First-principles data

| Crystal | System | Theory | Remark | Bond dissociation energy at 0 K [eV] |
|---|---|---|---|---|
| gas-phase dissociation MoCl(NCMe) → Mo(NCMe) + Cl | NCMe: acetonitrile | B2GP-PLYP-D3(BJ)//ωB97X-D3(BJ) | not checked against measurements; a ground state's spin is unsure | 4.57 |
| gas-phase dissociation SeMe(NCO) → SeMe + NCO | - | ωB97M-V//ωB97X-D3(BJ) | not checked against measurements | 2.56 |